Simulation summary

Compound, Case, Functional, Remark, Result
clean copper (111) surface, "reaction TiBr4 → TiBr3* + Br* at a full inhibitor layer of aniline (bound by aniline → C6H6N* + ½ H2; 5.4 per nm²), in-plane cell area 1.48 nm², pressure of the gas 10 Pa", transition-state theory on rev-vdW-DF2//r²SCAN+rVV10, "not checked against measurements; a surface atom is drawn up, over an unknown barrier; from a constrained structure, not a true saddle; includes a rearrangement of the surface; the inhibitors move aside, over an unknown barrier; the top may be a constrained point on the way into the layer; the top of the way in, as none of the reaction's own was located; with estimated vibrations", log10 of the reverse rate constant in s⁻¹ (400 °C) -5.2
bare W(110), "reaction Ru(acac)3 → Ru(acac)2* + acac* (Ru(acac)3 = tris(acetylacetonato)ruthenium), 1.48 nm² cell, gas at 10 Pa", transition-state theory on rev-vdW-DF2//r²SCAN+rVV10, this method missed its lab check on sticking probabilities; a higher saddle may lie on the way; a lower path may exist; a structure isn't fully relaxed, log10 of the reverse rate constant in s⁻¹ (250 °C) 3.0
clean ruthenium (0001) surface, "reaction Co(iPr-amd)2 → C16H33CoN4* + H* (by C-H scission; Co(iPr-amd)2 = bis(N,N'-diisopropylacetamidinato)cobalt), in-plane cell area 1.57 nm², pressure of the gas 10 Pa", transition-state theory on rev-vdW-DF2//r²SCAN+rVV10, this method missed its lab check on sticking probabilities, log10 of the reverse rate constant in s⁻¹ (250 °C) 6.8; log10 of the reaction probability per collision (250 °C) 0.0
hydroxylated wurtzite ZnO(0001) (5.6 bridging OH/nm²), "reaction Hf(NMe2)4 → Hf(NMe2)3* + NMe2* (Hf(NMe2)4 = tetrakis(dimethylamido)hafnium) at a full inhibitor layer of (dimethylamino)trimethylsilane (bound by SiMe3(NMe2) + H* → SiC3H9* + C2H7N; 2.8 per nm²), in-plane cell area 1.44 nm², pressure of the gas 10 Pa", transition-state theory on optB88-vdW//r²SCAN+rVV10, not checked against measurements; an unconfirmed saddle; in the adsorbed product the ligand only bridges to the surface; the polar slab has an unscreened field; with estimated vibrations, log10 of the reverse rate constant in s⁻¹ (250 °C) 4.2
"hydroxylated m-HfO2(-111) (2.3 terminal OH/nm², 2.3 bridging OH/nm²)", "reaction [C4H9S]* + MoO2Cl2 → Cl* + [C4H9S]MoO2Cl* at a full inhibitor layer of butanethiol (bound by BuSH + OH* → C4H9S* + H2O; 3.8 per nm²), less one molecule per cell,, in-plane cell area 1.31 nm², pressure of the gas 10 Pa", transition-state theory on HSE06-D3(BJ)//r²SCAN+rVV10, "not checked against measurements; from a constrained structure, not a true saddle; in the adsorbed product the ligand only bridges to the surface; with estimated vibrations", log10 of the reverse rate constant in s⁻¹ (400 °C) 8.6
clean (100) surface of TiN, "reaction [C8H17O3P]H* + MoCl5 → [C8H17O3P]MoCl4* + HCl at a full inhibitor layer of octylphosphonic acid (bound by OctPO3H2 → PC8H18O3* + ½ H2; 5.0 per nm²), less one molecule per cell,, in-plane cell area 1.78 nm², pressure of the gas 10 Pa", transition-state theory on rev-vdW-DF2//r²SCAN+rVV10, not checked against measurements; an unconfirmed saddle; each molecule is taken to wait as the bound ion; with estimated vibrations, log10 of the reverse rate constant in s⁻¹ (400 °C) 7.8; log10 of the reaction probability per collision (400 °C) -10.8
GaN(0001) with 3/4 ML OH and 1/4 ML H2O on the top-layer Ga atoms, "reaction O-H* + MoCl5 → O-MoCl4* + HCl, in-plane cell area 1.05 nm², pressure of the gas 10 Pa", transition-state theory on optB88-vdW//r²SCAN+rVV10, "r2SCAN+rVV10 missed its lab check on sticking probabilities; a higher saddle may lie on the way; a lower, reacted state exists; other bonds change too; the polar slab has an unscreened field; the slab has a lower form", log10 of the reverse rate constant in s⁻¹ (250 °C) 6.4; log10 of the reaction probability per collision (250 °C) -0.5
wurtzite CoO(0001) with 5.7 bridging OH per nm² (a model of cobalt's native oxide), "reaction [C4H9O3P]H* + HfCl4 → [C4H9O3P]HfCl3* + HCl at a full inhibitor layer of butylphosphonic acid (bound by BuPO3H2 → PC4H10O3* + H*; 2.8 per nm²), 1.40 nm² cell, gas at 10 Pa", transition-state theory on HSE06-D3(BJ)//r²SCAN+rVV10, "not checked against measurements; a chelated product may be lower; from a constrained structure, not a true saddle; the rate leaves out the wait in a deeper state, so may be far too fast; the top is only an upper limit; the top may be a constrained point on the way into the layer; with estimated vibrations", log10 of the reverse rate constant in s⁻¹ (250 °C) 3.5
amorphous Al2O3 film surface with an areal OH density of 7.2/nm², "reaction O-H* + MoO2Cl2 → O-MoO2Cl* + HCl at a full inhibitor layer of pinacolborane (bound by HBpin + H* → BC6H12O2* + H2; 2.7 per nm²), less one molecule per cell,, in-plane cell area 1.11 nm², pressure of the gas 10 Pa", transition-state theory on HSE06-D3(BJ)//r²SCAN+rVV10, not checked against measurements; one patch of a glass that a learned potential made; other bonds change too; the slab has a lower form; with estimated vibrations, log10 of the reverse rate constant in s⁻¹ (400 °C) 5.1; Arrhenius activation energy of desorption of the gaseous product (400 °C) 0.72 eV; log10 of the rate constant of desorption of the gaseous product in s⁻¹ (400 °C) 10.7
"θ-TaN(0001), with a full layer of NH in the places of the next N", "reaction N-H* + MoO2Cl2 → N-MoOCl2(OH)*, in-plane cell area 0.89 nm², pressure of the gas 10 Pa", transition-state theory on rev-vdW-DF2//r²SCAN+rVV10, this method missed its lab check on sticking probabilities; a structure isn't fully relaxed; its electronic state is in doubt, log10 of the reverse rate constant in s⁻¹ (250 °C) -0.6
β-Si3N4(0001) surface terminated with 6.0 Si-H and 6.0 NH groups per nm², "reaction Si-H* + MoF6 → Si-F* + MoHF5, in-plane cell area 1.50 nm², pressure of the gas 10 Pa", transition-state theory on rev-vdW-DF2//r²SCAN+rVV10, this method missed its lab check on sticking probabilities, log10 of the reverse rate constant in s⁻¹ (250 °C) 2.7; log10 of the reaction probability per collision (250 °C) -9.6
"CoSi2(111) terminating in a Si-Co-Si sandwich layer, without adsorbates", "reaction MoCl5 → MoCl4* + Cl* at a full inhibitor layer of (dimethylamino)trimethylsilane (bound by SiMe3(NMe2) → SiC5H14N* + H*; 2.7 per nm²), in-plane cell area 1.10 nm², pressure of the gas 10 Pa", transition-state theory on rev-vdW-DF2//r²SCAN+rVV10, "not checked against measurements; from a constrained structure, not a true saddle; includes a rearrangement of the surface; other bonds change too; the inhibitors move aside, over an unknown barrier; the top may be a constrained point on the way into the layer; with estimated vibrations", log10 of the reverse rate constant in s⁻¹ (400 °C) 2.5
clean cobalt (0001) surface, "reaction Ru(acac)2(CO)2 → C12H13O6Ru* + H* (by C-H scission; Ru(acac)2(CO)2 = bis(acetylacetonato)dicarbonylruthenium), in-plane cell area 1.47 nm², pressure of the gas 10 Pa", transition-state theory on r²SCAN+rVV10, "this method missed its lab check on sticking probabilities; a higher saddle may lie on the way; an unconfirmed saddle; from a constrained structure, not a true saddle", log10 of the reverse rate constant in s⁻¹ (250 °C) 4.4; log10 of the reaction probability per collision (250 °C) 0.0
Si(100)-2×1 fully covered by H–Si–Si–OH dimers with the same orientation along the row, "reaction O-H* + MoCl5 → O-MoCl4* + HCl at a full inhibitor layer of (dimethylamino)trimethylsilane (bound by SiMe3(NMe2) + H* → SiC3H9* + C2H7N; 3.4 per nm²), less one molecule per cell,, in-plane cell area 1.18 nm², pressure of the gas 10 Pa", transition-state theory on r²SCAN+rVV10, not checked against measurements; its electronic state is in doubt; with estimated vibrations, log10 of the reverse rate constant in s⁻¹ (400 °C) 3.2; log10 of the reaction probability per collision (400 °C) -7.5
hydroxylated m-ZrO2(-111) with 4.5 bridging OH/nm², "reaction Mo(cht)(CO)3 → Mo(cht)(CO)2* + CO (Mo(cht)(CO)3 = tricarbonyl(cycloheptatriene)molybdenum), in-plane cell area 1.33 nm², pressure of the gas 10 Pa", transition-state theory on HSE06-D3(BJ)//r²SCAN+rVV10, "r2SCAN+rVV10 missed its lab check on sticking probabilities; a lower, reacted state exists; the saddle may be that of another motion; with estimated vibrations", log10 of the reverse rate constant in s⁻¹ (250 °C) -0.2; log10 of the reaction probability per collision (250 °C) -13.4
clean molybdenum (110) surface, "reaction Si(NCO)4 → Si(NCO)3* + NCO* at a full inhibitor layer of aniline (bound by aniline → C6H6N* + ½ H2; 2.6 per nm²), less one molecule per cell,, in-plane cell area 1.54 nm², pressure of the gas 10 Pa", transition-state theory on rev-vdW-DF2//r²SCAN+rVV10, not checked against measurements; with estimated vibrations, "log10 of the reverse rate constant in s⁻¹ (250 °C) 12.3; log10 of the forward rate per site in s⁻¹, ignoring the reverse reaction (250 °C) 4.2"
"bare W2N(001) (tetragonal, β-Mo2N-type)", "reaction Ru(tmm)(CO)3 → C7H5O3Ru* + H* (by C-H scission, on the surface's metal atoms; Ru(tmm)(CO)3 = tricarbonyl(trimethylenemethane)ruthenium), in-plane cell area 1.46 nm², pressure of the gas 10 Pa", transition-state theory on optB88-vdW//r²SCAN+rVV10, r2SCAN+rVV10 missed its lab check on sticking probabilities; its electronic state is in doubt; the slab has a lower form, log10 of the reverse rate constant in s⁻¹ (250 °C) 5.6; log10 of the reaction probability per collision (250 °C) 0.0
Cu2O(100) with 5.6 bridging OH per nm² (a model of copper's native oxide), "reaction Ru(cymene)(chd) → C16H21Ru* + H* (by C-H scission, and then H2O leaves to the gas, taking the surface's OH with it; Ru(cymene)(chd) = (1,3-cyclohexadiene)(p-cymene)ruthenium), 1.43 nm² cell, gas at 10 Pa", transition-state theory on r²SCAN+rVV10, this method missed its lab check on sticking probabilities; a lower path may exist, log10 of the reverse rate constant in s⁻¹ (250 °C) 12.0; log10 of the reaction probability per collision (250 °C) -7.7
clean platinum (111) surface, "reaction HfCl4 → HfCl3* + Cl* at a full inhibitor layer of aniline (bound by aniline → aniline*; 1.8 per nm²), in-plane cell area 1.67 nm², pressure of the gas 10 Pa", transition-state theory on rev-vdW-DF2//r²SCAN+rVV10, "not checked against measurements; from a constrained structure, not a true saddle; the top may be a constrained point on the way into the layer; with estimated vibrations", log10 of the reverse rate constant in s⁻¹ (250 °C) 4.1
amorphous InGaZnO4 film surface with an areal OH density of 6.9/nm², "reaction MoF6 → MoF5* + F* (with one of the surface's O pulled off it and onto the Mo), in-plane cell area 1.16 nm², pressure of the gas 10 Pa", transition-state theory on ωB97M-V//r²SCAN+rVV10, "r2SCAN+rVV10 missed its lab check on sticking probabilities; a lower, reacted state exists; an approximate top, which may be no true saddle; one patch of a glass that a learned potential made; other bonds change too; the saddle covers only part of the step; the saddle may be that of another motion; the slab has a lower form; with estimated vibrations", log10 of the reverse rate constant in s⁻¹ (250 °C) 10.8
"amorphous TiO2 with 4.1 OH per nm², carrying the product of O-H* + Ru(PhEt)(Et-chd) → O-Ru(PhEt)(Et-chd·H)*", "reaction Ru(PhEt)(Et-chd·H)* + H2 → RuH(PhEt)(Et-chd·H)* + H* (with that H on an atom that held the fragment), 1.46 nm² cell, gas at 10 Pa", transition-state theory on rev-vdW-DF2//r²SCAN+rVV10, "not checked against measurements; a lower path may exist; a product has no bond to the surface, and might desorb; one patch of a glass that a learned potential made; other bonds change too; the precursor's own reaction is doubtful; with estimated vibrations", log10 of the reverse rate constant in s⁻¹ (250 °C) 1.6
"disordered RuO2 layer on Ru(0001), with 3.8 OH per nm² (a model of ruthenium's native oxide)", "reaction O-H* + Mo(NtBu)2(NMe2)2 → O-Mo(NtBu)2(NMe2)* + HNMe2 (Mo(NtBu)2(NMe2)2 = bis(tert-butylimido)bis(dimethylamido)molybdenum), 1.57 nm² cell, gas at 10 Pa", transition-state theory on optB88-vdW//r²SCAN+rVV10, r2SCAN+rVV10 missed its lab check on sticking probabilities; a lower path may exist; its electronic state is in doubt; one patch of a glass that a learned potential made, log10 of the reverse rate constant in s⁻¹ (250 °C) 10.1; log10 of the reaction probability per collision (250 °C) 0.0
methylated a-SiO2 (SiOCH model) with 2.8 Si-CH3 and 1.4 OH per nm², "reaction O-H* + Co(iPr-amd)2 → O-Co(iPr-amd)* + HiPr-amd (Co(iPr-amd)2 = bis(N,N'-diisopropylacetamidinato)cobalt) at a full inhibitor layer of (dimethylamino)trimethylsilane (bound by SiMe3(NMe2) + H* → SiC3H9* + C2H7N; 0.7 per nm²), in-plane cell area 1.45 nm², pressure of the gas 10 Pa", transition-state theory on rev-vdW-DF2//r²SCAN+rVV10, "not checked against measurements; from a constrained structure, not a true saddle; its electronic state is in doubt; one patch of a glass that a learned potential made; the slab may have a lower form; with estimated vibrations", log10 of the reverse rate constant in s⁻¹ (250 °C) 8.6